[r2SCAN+rVV10] OH-terminated amorphous Ta2O5 (4.7 OH nm⁻²), N atom (bonded to 2 H and C, and to Ta of the surface) of intact adsorbed aniline, areal coverage of 0.79 per square nanometer (remark: one small patch, and a learned potential made the glass; the surface is metastable, as it has a lower form): bond length N-H = 1.02 Å, bond length N-C = 1.43 Å, bond length N-Ta (to the surface) = 2.44 Å, height above the adsorbate-free surface's top heavy atom = -1.6 Å